* hexagonal TbH3O3 (P63/m), (0001) surface, 3.5 Å film: r²SCAN (remark: doubtful: the run may have ended in a false, metastable or unconverged electronic or spin state) surface formation energy 0.47 J m⁻²